{"formula": "BaP5", "sg": "P21/m", "xc": "r²SCAN+rVV10", "reflectance at 450 nm [%]": 31, "reflectance at 550 nm [%]": 29, "reflectance at 633 nm [%]": 27, "reflectance at 650 nm [%]": 27}
{"formula": "Ce2ThS5", "sg": "Pnma", "xc": "r²SCAN", "d_NN(Th–S) [Å]": 2.74, "d_NN(Ce–S) [Å]": 2.89}
{"formula": "K3InAs2", "sg": "Ibam", "xc": "r²SCAN+rVV10", "effective mass of electrons [m₀]": 0.17}
{"formula": "Ti3Rh2Au", "sg": "P4/mmm", "xc": "r²SCAN", "rhodium site moment [μB]": 0.04, "gold site moment [μB]": 0.05}